Simulation summary

transition-state theory on r2SCAN+rVV10 run on H-saturated 3C-SiC(001) (2×1) surface, reaction AlCH3(g) + H* → AlH(CH3)* (insertion in a surface bond) at a surface Si atom, cell cross-section 1.52 nm² parallel to the surface (remark: not checked against measurements) finished: log10 r (r in s⁻¹ per free site), from the gas phase at 1 Torr and 1100 °C = 2.0, log10 r (r in s⁻¹ per free site), from the gas phase at 1 Torr and 1350 °C = 2.2, log10 r (r in s⁻¹ per free site), from the gas phase at 1 Torr and 1600 °C = 2.4, log10 of the surface reaction rate constant in s⁻¹, starting from the adsorbed state, at 1100 °C = 10.3, log10 of the surface reaction rate constant in s⁻¹, starting from the adsorbed state, at 1350 °C = 10.7, log10 of the surface reaction rate constant in s⁻¹, starting from the adsorbed state, at 1600 °C = 11.0
transition-state theory on r2SCAN+rVV10 run on a-Si3N4 with 4.3 NH2/nm² and 4.3 NH/nm², etch step (*N)Si(OH)3 + H2O(g) → *NH + Si(OH)4(g) (H2O breaking the last Si-N back bond, with a neighbouring group of the surface as the proton's relay; once the site has reacted with 2 H2O), initial d(Si-O) = 1.63, 1.64, 1.64 Å and d(Si-N) = 1.71 Å at the reacting Si, 1.71 Å bond broken, cell area 1.16 nm² (remark: this method missed its lab check on barriers; a lower path may exist; its edge-sharing tetrahedra may be unusually reactive; one patch of a glass that a learned potential made; one site of one small amorphous model; the surface is metastable, as it has a lower form) finished: log₁₀ of the barrier-crossing rate (s⁻¹ per free site) from the gas phase at 25 °C and 1 Torr = -48.9, log₁₀ of the barrier-crossing rate (s⁻¹ per free site) from the gas phase at 250 °C and 1 Torr = -27.0, log₁₀ of the barrier-crossing rate (s⁻¹ per free site) from the gas phase at 600 °C and 1 Torr = -15.2, log10 k (k in s⁻¹, reaction from the adsorbed state, 25 °C) = -48.6, log10 k (k in s⁻¹, reaction from the adsorbed state, 250 °C) = -22.3, log10 k (k in s⁻¹, reaction from the adsorbed state, 600 °C) = -8.2
transition-state theory on r2SCAN+rVV10 run on H-Si(100) surface (2×1, 1 H on each dimer atom), etch step Br2(g) → Br (held as an anion, near the surface but with no covalent bond to it) + Br (on a further Si and its neighbour Si), with the surface's Si-Si parted (the first reaction of Br2 near the Si-Si dimer bond of (*Si)2(*SiH)SiBr), computational cell spanning 1.18 nm² in the surface plane (remark: this method missed its lab check on barriers; another bond may react more easily) finished: log₁₀ of the barrier-crossing rate (s⁻¹ per free site) from the gas phase at 25 °C and 1 Torr = 1.7, log₁₀ of the barrier-crossing rate (s⁻¹ per free site) from the gas phase at 250 °C and 1 Torr = 1.9, log₁₀ of the barrier-crossing rate (s⁻¹ per free site) from the gas phase at 600 °C and 1 Torr = 2.1, log10 k (k in s⁻¹, reaction from the adsorbed state, 25 °C) = 6.3, log10 k (k in s⁻¹, reaction from the adsorbed state, 250 °C) = 8.9, log10 k (k in s⁻¹, reaction from the adsorbed state, 600 °C) = 10.3
transition-state theory on rev-vdW-DF2//r2SCAN+rVV10 run on amorphous SiO2 with 1.4 free OH per nm², ligand transfer O* + SOF2 → O-SOF* + F*, which hands F to a top Si atom (originally bonded to 4 O), 1.45 nm² cell (remark: not checked against measurements; one patch of a glass that a learned potential made; the site is in a strained three-membered ring; the surface is metastable, as it has a lower form) finished: log10 r (r in s⁻¹ per free site) from the gas phase at 1 Torr, 150 °C = -9.8, log10 r (r in s⁻¹ per free site) from the gas phase at 1 Torr, 250 °C = -7.8, log10 r (r in s⁻¹ per free site) from the gas phase at 1 Torr, 350 °C = -6.5, log10 of the surface reaction rate constant in s⁻¹ at 150 °C, from the adsorbed state = -2.4, log10 of the surface reaction rate constant in s⁻¹ at 250 °C, from the adsorbed state = 0.3, log10 of the surface reaction rate constant in s⁻¹ at 350 °C, from the adsorbed state = 2.1
transition-state theory on HSE06-D3(BJ)//r2SCAN+rVV10 with a ωB97M-V cluster correction run on otherwise H-covered Ge(110), reaction SiH2Br2(g) → SiH2Br* + Br* (dissociative adsorption) at two bonded surface atoms (bare Ge and bare Ge), 1.36 nm² cell (remark: r2SCAN+rVV10 missed its lab check on barriers) finished: log10 r (r in s⁻¹ per free site), from the gas phase at 1 Torr and 300 °C = 1.5, log10 r (r in s⁻¹ per free site), from the gas phase at 1 Torr and 400 °C = 1.4, log10 r (r in s⁻¹ per free site), from the gas phase at 1 Torr and 500 °C = 1.3, log10 of the surface reaction rate constant in s⁻¹, starting from the adsorbed state, at 300 °C = 8.6, log10 of the surface reaction rate constant in s⁻¹, starting from the adsorbed state, at 400 °C = 9.1, log10 of the surface reaction rate constant in s⁻¹, starting from the adsorbed state, at 500 °C = 9.5